Simulation summary

Mo(111) with F at the transition state for inward diffusion, 9.7×10¹⁴ F atoms/cm² adlayer (5 per cell), weakest-bound atom, others on the surface, between most stable sites at ≤ 2.15 Å and 2.15–4.3 Å depth
functional: rev-vdW-DF2
height of F above the clean surface's top atoms: -3.18 Å
distance from F to the nearest Mo: 2.00 Å
distance from F to the nearest other F of the layer: 4.82 Å
Bader charge of F: -0.83 e